clean (111) surface of copper, pentakis(dimethylamido)tantalum adsorbed on a full inhibitor layer of butanethiol (bound by BuSH → C4H9S* + ½ H2; 6.1 per nm²), less one molecule per cell,, 1.48 nm² supercell by r2SCAN+rVV10 → shortest distance from the molecule's Ta to an inhibitor's H 3.33 Å, height of the precursor's Ta above the undisturbed layer's top heavy atom 3.7 Å, net Bader charge of the adsorbed molecule 0.01 e